First-principles data

| crystal | space group | method | remark | energy of mixing from Ir and Co in the Fm-3m structure [meV/atom] |
|---|---|---|---|---|
| CoIr | P4/mmm | PET-OMat-S (machine-learned potential) | doubtful: the cell and its end members may not have kept one structure | 24.98 |
| CoIr3 | Pm-3m | r2SCAN+rVV10 | doubtful: it includes the strain energy of another functional's geometry | 120.3 |